Computed values

Crystal	Case	Method	Remark	Soft-mode frequency along the a axis [1/cm]	Wavenumber of the soft transverse optical phonon polarised along b [1/cm]	Soft-mode frequency along the c axis [1/cm]	Soft-mode fraction of the ionic dielectric constant along a	Fraction of the b-axis ionic permittivity due to the soft mode	Δε<sub>soft</sub>/ε<sub>ion</sub> along c
perovskite PbTiO3	(001) film at +1% biaxial strain, space group Amm2, pseudocubic axes a ≤ b	r2SCAN+rVV10	this method missed its lab check; the cell is polar, so this may be a frozen ferroelectric's response; r2SCAN+rVV10 missed a lab check of how strain shifts anatase's soft mode	41	41	67	0.91	0.91	0.78
anatase TiO2 with 1 Sc for Ti and 1 interstitial H in 8 formula units	lowest arrangement found, stress-free, space group Cm, the ideal anatase cell's axes a ≤ b	DFT (PBEsol)	the same calculation in r2SCAN+rVV10 missed its lab check	123	64	339	0.11	0.14	0.54
(110) rs-MgO/rs-BeO SL	5 and 1 cation planes in turn, stress-free, space group Pm, pseudocubic axes a ≤ b	DFT (PBEsol)	the same calculation in r2SCAN+rVV10 missed its lab check	374	374	358	0.15	0.15	0.49
periodic anatase TiO<sub>2</sub>/SnO<sub>2</sub> (001) heterostructure	alternating 3 and 1 cation layers, stress-free, space group P-4m2, axes of the ideal anatase cell with a ≤ b	DFT-LDA	the same calculation in r2SCAN+rVV10 missed its lab check	121	121	347	0.22	0.22	0.30
rutile TiO2 with 1 Hf for Ti in 8 formula units	(001) film at -2% biaxial strain, space group C2/m, the ideal rutile cell's axes a ≤ b	DFT-LDA	the same calculation in r2SCAN+rVV10 missed its lab check; r2SCAN+rVV10 missed a lab check of how strain shifts anatase's soft mode; undoped rutile TiO2 comes out much too soft	46	46	76	0.44	0.44	0.45
Ruddlesden-Popper phase Ba<sub>3</sub>Zr<sub>2</sub>O<sub>7</sub>	(001) film at +2% biaxial strain, space group Cmcm, the ideal Ruddlesden-Popper cell's axes a ≤ b	DFT (PBEsol)	the same calculation in r2SCAN+rVV10 missed its lab check; r2SCAN+rVV10 missed a lab check of how strain shifts anatase's soft mode	53	53	121	0.61	0.61	0.18
Al-doped rutile TiO<sub>2</sub> with 1 Al replacing Ti and 1 interstitial H per 8 formula units	SnO<sub>2</sub>-clamped (110) epitaxial film, most stable arrangement identified, space group P1, ideal rutile axis convention with a ≤ b	DFT-LDA	the same calculation in r2SCAN+rVV10 missed its lab check; the cell is polar, so this may be a frozen ferroelectric's response; r2SCAN+rVV10 missed a lab check of how strain shifts anatase's soft mode; undoped rutile TiO2 comes out much too soft	81	62	81	0.10	0.22	0.15
perovskite-phase SrTiO<sub>3</sub> with Ca occupying 4 of the Sr sites in 8 formula units	one special quasirandom structure, (110) film biaxially strained by -2%, Pm phase, pseudocubic a ≤ b	DFT (PBEsol)	the same calculation in r2SCAN+rVV10 missed its lab check; the perovskite cell's tilts and polarity may come from its cation order; for one orientation of the dopants; the cell is polar, so this may be a frozen ferroelectric's response; r2SCAN+rVV10 missed a lab check of how strain shifts anatase's soft mode; omits the quantum motion that keeps real SrTiO3 non-polar	58	58	106	0.25	0.13	0.15
rutile TiO<sub>2</sub> with 2 Ga_Ti and 1 V_O per 8-f.u. cell	lowest-energy site configuration examined, film of (110) orientation biaxially strained to +2%, P1 space group, axes as in ideal rutile with b ≥ a	DFT-LDA	the same calculation in r2SCAN+rVV10 missed its lab check; for one orientation of the dopants; the cell is polar, so this may be a frozen ferroelectric's response; r2SCAN+rVV10 missed a lab check of how strain shifts anatase's soft mode; undoped rutile TiO2 comes out much too soft	197	87	87	0.17	0.10	0.21
rutile-based superlattice of TiO<sub>2</sub> and GeO<sub>2</sub> layered parallel to the (100) plane	1 and 1 cation planes in turn, stress-free, space group Cmmm, the ideal rutile cell's axes	DFT-LDA	the same calculation in r2SCAN+rVV10 missed its lab check; undoped rutile TiO2 comes out much too soft	248	248	122	0.52	0.52	0.77
(N, F) co-doped CaTiO<sub>3</sub> perovskite (1 N and 1 F on O sites per 8 f.u.)	zero-stress geometry in P1, lowest-energy atomic arrangement found, axes chosen so that a<sub>pc</sub> ≤ b<sub>pc</sub> ≤ c<sub>pc</sub>	r2SCAN+rVV10	this method missed its lab check; functionals disagree on how polar it is; the cell is polar, so this may be a frozen ferroelectric's response	98	98	93	0.11	0.10	0.68
rutile TiO2 with 2 La for Ti and 1 O vacancy in 16 formula units	lowest arrangement found, stress-free, space group P1, the ideal rutile cell's axes a ≤ b	r2SCAN+rVV10	this method missed its lab check; the rutile cell is partly reconstructed; the rutile cell can't hold a distortion that may lower it; undoped rutile TiO2 comes out much too soft	44	44	96	0.23	0.33	0.22
GdScO<sub>3</sub> with the perovskite structure	film orientation: (001), biaxial strain: -3%, SG: P21/m, axes: pseudocubic, a ≤ b	r2SCAN+rVV10	this method missed its lab check; r2SCAN+rVV10 missed a lab check of how strain shifts anatase's soft mode	181	81	88	0.17	0.19	0.20
Ruddlesden-Popper phase Ca<sub>4</sub>Ti<sub>3</sub>O<sub>10</sub>	unstressed P21/c phase, ideal Ruddlesden-Popper setting with a ≤ b	DFT-LDA	the same calculation in r2SCAN+rVV10 missed its lab check; the Ruddlesden-Popper cell can't hold tilts that may lower it	122	122	235	0.25	0.25	0.24
CaTiO<sub>3</sub> (perovskite, 8 f.u. cell, 1 Y in place of Ti, 1 F in place of O)	zero-stress geometry in P1, lowest-energy atomic arrangement found, axes chosen so that a<sub>pc</sub> ≤ b<sub>pc</sub> ≤ c<sub>pc</sub>	r2SCAN+rVV10	this method missed its lab check; the cell is polar, so this may be a frozen ferroelectric's response	94	102	97	0.10	0.14	0.20
perovskite SrTiO3	(111) film at +2% biaxial strain, space group Cc, pseudocubic axes a ≤ b ≤ c	r2SCAN+rVV10	this method missed its lab check; functionals give different space groups; the cell is polar, so this may be a frozen ferroelectric's response; r2SCAN+rVV10 missed a lab check of how strain shifts anatase's soft mode; omits the quantum motion that keeps real SrTiO3 non-polar	48	49	48	0.10	0.22	0.10
BaTiO<sub>3</sub> with the perovskite structure	space group R3m, zero stress, pseudocubic axes with a ≤ b ≤ c	r2SCAN+rVV10	this method missed its lab check; the cell is polar, so this may be a frozen ferroelectric's response	176	176	176	0.15	0.15	0.19
rutile-based superlattice of TiO<sub>2</sub> and SnO<sub>2</sub> layered parallel to the (110) plane	1/1 cation monolayers per period, unstressed, Pm symmetry, axes as in the undistorted rutile cell, a ≤ b	r2SCAN+rVV10	this method missed its lab check; the cell is polar, so this may be a frozen ferroelectric's response; undoped rutile TiO2 comes out much too soft	73	73	73	0.13	0.13	0.29
perovskite SrTiO3 with 1 Sc for Ti and 1 Ta for Ti in 8 formula units	lowest arrangement found, stress-free, space group P1, pseudocubic axes a ≤ b ≤ c	r2SCAN+rVV10	this method missed its lab check; functionals give different space groups; the cell is polar, so this may be a frozen ferroelectric's response; omits the quantum motion that keeps real SrTiO3 non-polar	87	44	152	0.34	0.11	0.18
anatase polymorph of TiO<sub>2</sub> with 2 In and 1 Mo incorporated substitutionally at Ti sites for every 8 formula units	relaxed to zero stress, lowest-energy configuration sampled, SG P1, axes as in ideal anatase, a ≤ b	DFT (PBEsol)	the same calculation in r2SCAN+rVV10 missed its lab check; the cell is polar, so this may be a frozen ferroelectric's response	144	45	217	0.10	0.24	0.10
KNbO<sub>3</sub> with the perovskite structure	film orientation: (001), biaxial strain: -2%, SG: P4mm, axes: pseudocubic, a ≤ b	r2SCAN+rVV10	this method missed its lab check; the cell is polar, so this may be a frozen ferroelectric's response; r2SCAN+rVV10 missed a lab check of how strain shifts anatase's soft mode	80	80	192	0.97	0.98	0.12
anatase phase of TiO<sub>2</sub>	(001) film strained 50% of the way to the lattice of CaRuO3, space group I41/amd, the ideal anatase cell's axes a ≤ b	r2SCAN+rVV10	this method missed its lab check; r2SCAN+rVV10 missed a lab check of how strain shifts anatase's soft mode	227	227	344	0.87	0.87	1
Ruddlesden-Popper phase Sr<sub>3</sub>Ti<sub>2</sub>O<sub>7</sub>	(001) film, -0.5% epitaxial strain, I4/mmm phase, ideal RP cell axes, a ≤ b	DFT-LDA	the same calculation in r2SCAN+rVV10 missed its lab check; r2SCAN+rVV10 missed a lab check of how strain shifts anatase's soft mode	138	138	199	0.33	0.33	0.34
Be-doped rock-salt MgO (2 Be replacing Mg in 16 formula units)	(111) layer, ε<sub>biaxial</sub> = +2%, one quasi-random configuration, SG P1, pseudocubic setting with a ≤ b ≤ c	DFT (PBEsol)	the same calculation in r2SCAN+rVV10 missed its lab check; r2SCAN+rVV10 missed a lab check of how strain shifts anatase's soft mode	393	371	365	0.11	0.12	0.16